Calculated properties

* gaseous GaCl2(NEt2), name: dichloro(diethylamido)gallium: binary-encounter-Bethe (BEB) theory on G0W0 levels//ωB97X-D3(BJ) (remark: not checked against measurements) electron impact energy at maximum σ_ion 74 eV
* regular Si-Si bond with added H and OH near the interface of Si4O5N2 on Si(001), distance from interface 1 into the Si: 1.0 Å: HISS (remark: one site in one model; shallow levels aren't counted; a lower structure may be missing) charge state of lowest formation energy over the whole Si band gap 0.00 e
* Mn impurity at the coincidence interface of (111)-oriented Cu and (110)-oriented Mo, one impurity atom per 1.11 nm², near-coincidence match of 10:8 surface cells, in-plane rotation 5.3°, misfit accommodated by straining the molybdenum 0.3% and -1.7%: r2SCAN (remark: this method missed its lab check; an idealized interface, with no sites tried inside the Mo; the conductor would break within itself first) Rice-Wang ΔW_sep per solute, solute retained on the cleaved Cu surface (< 0 embrittling) 0.01 eV, ΔW_sep per unit area, solute staying with the Cu slab on separation 0.00 J m-2
* Ti at the coincidence interface of Ru(0001) with two sheets of graphene, substituting for Ru 3.3 Å from the interface plane, one solute atom per 0.82 nm², matched at 13:16 surface cells, rotated by 13.9°, graphene strained by -1% and -1%: r2SCAN+rVV10 (remark: not checked against measurements; an idealized interface, with no sites tried inside the graphene) dopant or impurity segregation energy, bulk Ru substitutional site as zero (negative if trapped) -0.44 eV